DFT results

| Crystal | Symmetry | Functional | Result |
|---|---|---|---|
| bismuth fluoride (BiF$_{5}$) | I4/m | G₀W₀@r²SCAN (with r²SCAN's spin-orbit coupling added) | calculated least direct gap by G0W0 with spin-orbit coupling 6.11 eV; calculated excess of the least direct gap over the band gap by G0W0 with spin-orbit coupling 0.20 eV |
| NaCo2P2 | I4/mmm | phonons alone in r²SCAN, at 300 K | mean free path of electrons at 300 K in r2SCAN 9.6 nm |
| PdSb2 | Pnnm | r2SCAN | energy of formation -0.34 eV/atom |
| RhLaSiH | P4/nmm | r2SCAN | net moment 0.00 μB/atom |
| rubidium sulfide (Rb$_{2}$S$_{5}$) | C2 | r²SCAN+rVV10 | net moment 0.00 μB/atom |
| potassium thallium oxide (K$_{3}$TlO$_{2}$) | Iba2 | BEEF-vdW | energy of formation -0.92 eV/atom |
| potassium rhodium germanide (K$_{3}$RhGe) | P4/nmm | r2SCAN | least plasma energy over polarisations 2.30 eV; share of sunlight that a flat surface absorbs 50 %; plasmonic quality −ε1/ε2 at 633 nm 0.36; reflectance at 633 nm 41 %; transmittance of daylight through a film 10 nm thick 63 %; contrast of the reflectance between polarisations at 633 nm 7 points |
| indium molybdenum sulfide (In$_{2}$MoS$_{2}$) | R3m | r²SCAN+rVV10 | energy of formation -0.54 eV/atom |